Computed values

PBE run on LiAgSe in P21 (remark: doubtful: it includes the strain energy of another functional's geometry) finished: ΔH_f = -0.62 eV atom⁻¹
PBEsol run on ordered Ta0.5Nb0.5P in Pc finished: ΔH_f = -1.07 eV atom⁻¹
PET-MAD-S 1.6 (machine-learned potential) run on Zn3STe2 in Cm finished: ΔH_f = -0.68 eV atom⁻¹
PBE run on NbAl in P-6m2 finished: ΔH_f = -0.19 eV atom⁻¹
PET-OMAD-S (machine-learned potential) run on Zr2TiN3 in P2/m finished: ΔH_f = -1.92 eV atom⁻¹
r2SCAN+rVV10 run on sulvanite-type Cu3TaSe4 in P-43m (remark: doubtful: it includes the strain energy of another functional's geometry) finished: ΔH_f = -0.57 eV atom⁻¹
rev-vdW-DF2 run on Bi2Sb6SeS11 in Pm finished: ΔH_f = -0.38 eV atom⁻¹
RPBE run on ScInGa2N4 in P1 (remark: doubtful: it includes the strain energy of another functional's geometry) finished: ΔH_f = -0.42 eV atom⁻¹
PBE+D3(BJ) run on RuFeCTe in Pmn2_1, ultrathin sheet, 1-layer finished: ΔH_f = 0.33 eV atom⁻¹
r²SCAN run on ScNbSi in Fmmm finished: ΔH_f = -0.66 eV atom⁻¹
PET-MAD-S 1.6 (machine-learned potential) run on AgMg2GaS4 in Pmn2_1 finished: ΔH_f = -1.17 eV atom⁻¹
PBEsol run on K2PdH4 in I4/mmm finished: ΔH_f = -0.32 eV atom⁻¹
PBEsol run on ordered W0.5Mo0.5N in Pmc2_1 finished: ΔH_f = -0.53 eV atom⁻¹
RPBE run on ordered Hf0.5Ti0.5Si2 in Amm2 (remark: doubtful: it includes the strain energy of another functional's geometry) finished: ΔH_f = -0.52 eV atom⁻¹
PET-OMat-S+D3(BJ) (machine-learned potential) run on Zn3CdCl8 in R-3m, sheet, 1 layer finished: ΔH_f = -1.28 eV atom⁻¹
PBEsol run on YScAl2N4 in Pmmm finished: ΔH_f = -1.35 eV atom⁻¹
PBEsol+D3(BJ) run on AlI3O9 in P6_3 (remark: doubtful: it includes the strain energy of another functional's geometry) finished: ΔH_f = -0.90 eV atom⁻¹
PBE run on TiRuO3 in R3c finished: ΔH_f = -1.97 eV atom⁻¹
PBE run on PbRuO3 in I4/mcm (remark: doubtful: it includes the strain energy of another functional's geometry) finished: ΔH_f = -0.98 eV atom⁻¹
PBE run on ordered PbS0.2Se0.8 in Immm finished: ΔH_f = -0.56 eV atom⁻¹
r2SCAN+D3(BJ) run on Al4Ga2NP2As3 in Cm (remark: doubtful: it includes the strain energy of another functional's geometry) finished: ΔH_f = -0.54 eV atom⁻¹
MACE-MPA-0+D3(BJ) (machine-learned potential) run on ordered Ge0.5Sn0.25Si0.25O2 in Pm finished: ΔH_f = -2.09 eV atom⁻¹
r²SCAN run on lithium indium oxide in I4_1/amd (remark: doubtful: it includes the strain energy of another functional's geometry) finished: ΔH_f = -1.98 eV atom⁻¹
PBEsol run on LaYSb2 in R-3m (remark: doubtful: it includes the strain energy of another functional's geometry) finished: ΔH_f = -1.23 eV atom⁻¹